First-principles data

According to PBEsol on r²SCAN geometries, silver diffusion via vacancies in VN (space group P-6m2) (on N's site, paired with a vacancy of N) (remark: the same calculation in r2SCAN missed its lab check; an upper bound) has an Ea for diffusion at constant cv of 2.37 eV.
According to r²SCAN+rVV10, the etch step PF3(g) → F (on 1 In) + PF2 (on 1 As) (PF3 breaking its P-F bond) on unpassivated InAs(110) surface (1.57 nm² cell) (remark: the saddle may be that of another motion; charges from the smooth valence density) has a partial charge (Bader) on the reacting indium at the transition state of 1.06 e, a partial charge (Bader) on the reacting phosphorus at the transition state of 1.75 e and a partial charge (Bader) on the reacting fluorine at the transition state of -0.76 e.
At the DD-r²SCAN level, Si on Ga's site next to Zn on Ga's site in zinc-blende GaAs (space group F-43m) (in its lowest form at each charge) shows a defect relaxation volume for q = 0 of -4.1 Å3, a minimum dE_f/dε over defect orientations for biaxial tensile strain in the (001) plane, charge state 0 of 19 meV/%, an upper bound over defect orientations of the formation energy change per unit tensile biaxial strain in the (001) plane, defect charge 0 of 23 meV/%, a rate of change of the formation energy with uniaxial-stress tensile strain along [110], q = 0, lowest value over orientations of 9 meV/% and a strain derivative of the defect formation energy for uniaxial stress along [110] (tensile strain positive), charge state 0, maximum over defect orientations of 12 meV/%.
According to PBEsol on HSE06 geometries, silver incorporated on the aluminum sublattice in alpha-Al2O3 (charge 0, spin 1, about C3 symmetry, nucleus: Al with 6 O at 1.85 to 1.97 Å, 2.84 Å from the atom with the most spin, mean of 3 alike) (remark: the isotropic part lacks core polarization) has a ²⁷Al isotropic hyperfine coupling constant of -4.36 MHz and a b(²⁷Al) = (A∥ − A_iso)/2 of 0.43 MHz.
According to r²SCAN+rVV10 in VASP, SOCl2 adsorbed on Ir(111), with a quarter layer of O in fcc hollows (2×2) (coverage 0.98 per nm², intact) (remark: not checked against measurements; at best metastable, as a reacted form is lower in r2SCAN+rVV10) has an Ead (negative values indicate attraction to the surface) of -1.39 eV.
At the RPBE//rev-vdW-DF2 level, Al(MeCp)Cl2 adsorbed on Al-terminated D023-ZrAl3(110) (remark: the same calculation in rev-vdW-DF2 missed its lab check) shows an adsorption energy, with more negative values meaning stronger binding of -1.01 eV and a formation energy relative to Al(s), CH4(g), HCl(g) and H2(g) of 4.07 eV.
According to r²SCAN+rVV10//rev-vdW-DF2, the dissociation of adsorbed TiF4 into adsorbed TiF3 and F on the Si/Ti-terminated Ti5Si3(0001) surface (remark: the same calculation in rev-vdW-DF2 missed its lab check; run without spin, with rev-vdW-DF2's change with spin added; the program warned about an electronic state; the saddle has no imaginary mode on a rigid slab) has an activation energy (Ea) relative to the adsorbed reactant state of 0.01 eV.
At the LAK on r²SCAN geometries level, an O atom (bonded to 3 Ga; 1.93 Å from the defect) at an O vacancy (charge +2; the missing O was bonded to 3 Ga; nearest metals Ga at 2.2 Å, Ga at 2.6 Å, Ga at 2.9 Å, Ga at 3.1 Å and Ga at 3.1 Å) in indium gallium oxide (amorphous, 1 In per 5 Ga) (remark: such values missed their lab check; a learned potential made the glass) shows an electric quadrupole coupling constant C_Q of the O-17 nucleus of 5.00 MHz.